Calculated properties

Crystal; Symmetry; Theory; Hole mass (harmonic mean over directions) [m_e]
Ag2AlBS4; I-4; MVS; 0.944